DFT results

At the HSE06 on r2SCAN geometries level, an O atom (bonded to 1 Ga and 2 Zn; 3.79 Å from the defect) at an O vacancy holding one H (charge +1; as H on metal; the missing O was bonded to 2 Ga and 1 Zn; nearest metals Ga at 1.7 Å, Ga at 1.7 Å, Zn at 2.6 Å, Ga at 3.5 Å and Zn at 3.5 Å) in amorphous In-Ga-Zn-O (In:Ga:Zn = 2:3:1) (remark: such values missed their lab check; a learned potential made the glass; includes a lasting rearrangement of the glass) shows a ¹⁷O quadrupolar coupling constant C_Q of -3.13 MHz. At the r2SCAN on HSE06 geometries level, the N_i–N_i pair in AlN (charge -1, spin 1/2, about C1 symmetry, nucleus: N with 1 N at 1.33 Å and 3 Al at 1.90 to 2.04 Å, part of the defect and with the most spin) shows a C_Q(¹⁴N) of -5.29 MHz and an atomic spin population (Voronoi partitioning) of 0.462 electrons. According to harmonic transition-state theory on optB88-vdW//rev-vdW-DF2, the dissociation of adsorbed SiHCl3 into adsorbed SiCl3 and H on the F-covered, Si-terminated NbSi2(10-12) surface (16.3 F nm⁻²) (1.53 nm² cell) (remark: the same calculation in rev-vdW-DF2 missed its lab check on clean surfaces' barriers; the surface itself rearranges; the layer has a lower arrangement that the search missed; the barrier may be too high, as the path starts above the reactants' lowest state; the layer rearranges into a higher form than its reference, and a lower one may exist; may include a further rebuilding of the surface; may be too fast, as any rise to the separated fragments isn't counted) has a log₁₀ of the forward rate constant k_f (s⁻¹) at 200 °C of -25.6, a log₁₀ of the forward rate constant k_f (s⁻¹) at 300 °C of -19.1 and a log₁₀ of the forward rate constant k_f (s⁻¹) at 400 °C of -14.5. At the ωB97M-V//ωB97X-D3(BJ) level, the gas-phase dissociative ionization e⁻ + SbH2(SMe) → SbH2 + SMe⁺ (rearranged) + 2 e⁻ (remark: not checked against measurements) shows a thermochemical threshold at 0 K of 10.19 eV.